Formula & Symmetry & System & Method & Remark & Result \\
\hline
YPd2Ga & Pnma & (100) surface, 7.3 Å film & DFT-HSE06 & doubtful & density of states within about 0.2 eV of the Fermi level 0.521 states/eV per atom \\
ZrW2MoN2 & P4mm & (110) surface, 6.4 Å film & optPBE-vdW & - & density of states within about 0.2 eV of the Fermi level 0.704 states/eV per atom \\
Pd1 Pt1 Se1 Te3 & P3m1 & 2D slab, 3 ML & DFT-PBEsol & - & density of states within about 0.2 eV of the Fermi level 0.457 states/eV per atom \\
SrMg2Zn2In2 intermetallic & R-3m & (11-20) slab, 9.2-Å-thick slab & GAM & - & density of states within about 0.2 eV of the Fermi level 0.504 states/eV per atom \\
Sc2Au4ZnGa intermetallic & R-3m & (10-10) slab, 5.3-Å-thick slab & r2SCAN+SOC & - & density of states within about 0.2 eV of the Fermi level 0.545 states/eV per atom \\
ScTi3In3 intermetallic & P63/m & (10-11) slab, 7.8-Å-thick slab & DFT-r2SCAN & - & density of states within about 0.2 eV of the Fermi level 1.047 states/eV per atom \\
ZrAuGa intermetallic & P-6m2 & - & DFT-HSE06 & - & density of states within about 0.2 eV of the Fermi level 0.239 states/eV per atom \\
Pt3Pd2Ga intermetallic & C2/m & (010) slab, 12.5-Å-thick slab & HISS & - & density of states within about 0.2 eV of the Fermi level 0.638 states/eV per atom \\
IrIn & C2/m & (100) surface, 12.0 Å film & DFT-r2SCAN & - & density of states within about 0.2 eV of the Fermi level 0.561 states/eV per atom \\
Ti3Ni2Si4 (titanium nickel silicide) & C2/m & (001) slab, 6.8-Å-thick slab & AM05 & - & density of states within about 0.2 eV of the Fermi level 0.774 states/eV per atom \\
Li2MgIn & Fm-3m & - & HSE12s+SOC & - & density of states within about 0.2 eV of the Fermi level 0.274 states/eV per atom; mean Fermi velocity 10.87 10⁵ m/s \\
PtPd2Ge4 (platinum palladium germanide) & R-3m & (11-20) slab, 5.9-Å-thick slab & DFT-PBEsol & - & density of states within about 0.2 eV of the Fermi level 0.411 states/eV per atom \\
SrCuZnGe2 & P4/nmm & - & DFT-r2SCAN & doubtful & density of states within about 0.2 eV of the Fermi level 0.290 states/eV per atom \\
HfZr4C4 & I4/m & (101) surface, 11.8 Å film & DFT-HSE06 & - & density of states within about 0.2 eV of the Fermi level 0.301 states/eV per atom \\
Pt5AgZn6 intermetallic & Cmmm & (010) slab, 18.0-Å-thick slab & DFT-PBEsol & - & density of states within about 0.2 eV of the Fermi level 0.296 states/eV per atom \\
Co4Ga3Ge (cobalt gallium germanide) & P4/mmm & (110) slab, 4.0-Å-thick slab & DFT (LDA) & - & density of states within about 0.2 eV of the Fermi level 1.373 states/eV per atom; spin polarisation near the Fermi level -35.05 %; largest spin moment on one atom 0.549 μB \\
HfTi3Cu2 intermetallic & P4mm & - & DFT-PBEsol & - & density of states within about 0.2 eV of the Fermi level 0.599 states/eV per atom; shear modulus (Hill average) 57.29 GPa; Young's modulus (Hill average) 150.5 GPa; elastic constant C11 209.1 GPa; elastic constant C12 81.86 GPa; elastic constant C13 114.3 GPa \\
Sr2NiGe2 (strontium nickel germanide) & C2/m & (010) slab, 4.3-Å-thick slab & r2SCAN+SOC & - & density of states within about 0.2 eV of the Fermi level 0.703 states/eV per atom \\
Ti4AuGaC2 (titanium gold gallium carbide) & P-6m2 & - & DFT-r2SCAN & - & density of states within about 0.2 eV of the Fermi level 0.615 states/eV per atom \\
Cr2Mn intermetallic & - & film, in (0001) orientation,, thickness ≈ 12 Å, indexed as {111} in the underlying cubic cell, V substituted for the outermost Cr & HISS & - & density of states within about 0.2 eV of the Fermi level 0.484 states/eV per atom \\
HfCuZn intermetallic & P-6m2 & (11-20) slab, 6.4-Å-thick slab & DFT-r2SCAN & - & density of states within about 0.2 eV of the Fermi level 0.814 states/eV per atom \\
YNi4P2 & P42/mnm & (001) surface, 3.6 Å film & DFT-PBEsol & - & density of states within about 0.2 eV of the Fermi level 0.943 states/eV per atom \\
LaCuIn3 & I4mm & (100) surface, 4.5 Å film & WC & doubtful & density of states within about 0.2 eV of the Fermi level 0.654 states/eV per atom \\
AgInSn3 intermetallic & C2/m & (001) slab, 5.8-Å-thick slab & DFT (LDA) & doubtful & density of states within about 0.2 eV of the Fermi level 0.404 states/eV per atom \\